Calculated properties

r²SCAN+D3(BJ) run on Sn4S6TeSe (space group P1) finished: conduction-band effective mass = 0.37 mₑ
DFT-r2SCAN run on Cs2AlVTe4 (space group C2) (remark: doubtful) finished: conduction-band effective mass = 2.19 mₑ
DFT-PBEsol run on K5H4Cl (space group Immm) finished: conduction-band effective mass = 0.61 mₑ
DFT-r2SCAN run on SrAl2O4 (space group No. 62) finished: conduction-band effective mass = 0.67 mₑ
optB88-vdW run on ScAsSSe3 (space group No. 1) finished: conduction-band effective mass = 0.59 mₑ
TM run on Al2SSe2 (space group No. 8) finished: conduction-band effective mass = 0.38 mₑ
DFT-PBEsol run on Ca3BeN2O (space group No. 123) finished: conduction-band effective mass = 0.35 mₑ
N12 run on BiSbO4 (space group No. 88) finished: conduction-band effective mass = 0.78 mₑ
DFT-HSE06 run on BaMoPO6 (space group No. 149) (remark: not the ground state) finished: conduction-band effective mass = 1.07 mₑ
DFT (LDA) run on Bi2Se2IBr (space group Pm) finished: conduction-band effective mass = 0.20 mₑ
DFT-PBEsol run on Y4GaN5 (space group No. 71) finished: conduction-band effective mass = 0.25 mₑ
WC run on NbRhPb (space group No. 216) finished: conduction-band effective mass = 0.20 mₑ
r²SCAN+rVV10 run on Al4TiO8 (space group No. 12) (remark: doubtful) finished: conduction-band effective mass = 2.00 mₑ
rSCAN run on Cs2LiAlCl6 (space group No. 225) finished: conduction-band effective mass = 0.51 mₑ
DFT (LDA) run on AuBO2 (space group No. 15) (remark: doubtful: it relaxed to a cell whose proportions differ from the given one's by over 8%) finished: conduction-band effective mass = 0.85 mₑ
DFT (LDA) run on Ga2AlAs3 (space group No. 20) finished: conduction-band effective mass = 0.06 mₑ
DFT-r2SCAN run on NaCaYF6 (space group No. 143) finished: conduction-band effective mass = 0.61 mₑ
r²SCAN+D3(BJ) run on BiSbSTe2 (space group No. 8) finished: conduction-band effective mass = 0.17 mₑ
DFT-PBEsol run on GaSc3AlN5 (space group P1) (remark: doubtful) finished: conduction-band effective mass = 5.43 mₑ
AM05 run on LiCu2VS3Se (space group Cm) finished: conduction-band effective mass = 2.74 mₑ
PBEsol+D3(BJ) run on Al2SbAs (space group No. 115), SL with (m, n) = (1, 1) finished: conduction-band effective mass = 0.13 mₑ
optB88-vdW run on Rb2AuAgS2 (space group No. 12) finished: conduction-band effective mass = 0.36 mₑ
DFT-PBEsol run on Ti4Pt4In2BiSb (space group I-4) (remark: doubtful) finished: conduction-band effective mass = 0.67 mₑ
r²SCAN+rVV10 run on CaPb2F6 (space group No. 71) finished: conduction-band effective mass = 0.73 mₑ
DFT-r2SCAN run on Cu2AlGaI8 (space group No. 5) (remark: doubtful) finished: conduction-band effective mass = 1.02 mₑ
DFT-r2SCAN run on CsLi2Sb (space group No. 59) finished: conduction-band effective mass = 0.28 mₑ
DFT (LDA) run on NaSrP (space group No. 189) finished: conduction-band effective mass = 0.25 mₑ
mTASK run on K4SeTe (space group No. 123) finished: conduction-band effective mass = 0.67 mₑ
DFT-r2SCAN run on SnCd4SeTe4 (space group R3m) finished: conduction-band effective mass = 0.33 mₑ
DFT-r2SCAN run on In3Ga4P6As (space group No. 160) finished: conduction-band effective mass = 0.11 mₑ
DFT-r2SCAN run on Sn2PtS6 (space group No. 164) finished: conduction-band effective mass = 0.46 mₑ
BLYP run on LiBaBi (space group No. 194) finished: conduction-band effective mass = 0.35 mₑ